| Formula | Case | Method | Remark | Log10 of the net rate per site in s⁻¹, ignoring competing reactions (150 °C) | Log10 of the net rate per site in s⁻¹, ignoring competing reactions (250 °C) | Log10 of the net rate per site in s⁻¹, ignoring competing reactions (350 °C) |
|---|---|---|---|---|---|---|
| bare Ru(0001) | reaction Hf(MeCp)2Me(OMe) → C14H19HfO* + H* (by C-H scission; Hf(MeCp)2Me(OMe) = methoxo(methyl)bis(methylcyclopentadienyl)hafnium) at a full inhibitor layer of pyridine (bound by pyridine → pyridine*; 2.5 per nm²), 1.57 nm² cell, gas at 10 Pa | transition-state theory on rev-vdW-DF2//r²SCAN+rVV10 | not checked against measurements; assumes that the H is carried off; the inhibitors move aside, over an unknown barrier; with estimated vibrations | -9.9 | -8.9 | -8.1 |
| amorphous Si3N4 surface with 4.3 NH2 nm⁻² and 4.3 NH nm⁻² | reaction Mo(CO)6 → MoC6O6(NH2)* (in which the surface's Si-N bond parts, with what it took from the surface in brackets) at a full inhibitor layer of hexafluoroacetylacetone (enol) (bound by Hhfac + NH2* → C5HO2F6* + NH3; 1.7 per nm²), less one molecule per cell,, 1.16 nm² cell, gas at 10 Pa | transition-state theory on rev-vdW-DF2//r²SCAN+rVV10 | not checked against measurements; its edge-sharing tetrahedra may be unusually reactive; one patch of a glass that a learned potential made; the slab has a lower form; with estimated vibrations | -12.3 | -10.4 | -10.3 |